Calculated properties

When a 2D slab of Ta2Cr2O11 (tantalum chromium oxide) (space group R-3m) (1-layer-thick film) is calculated with r2SCAN+D3(BJ), the formation energy is -2.3 eV/atom.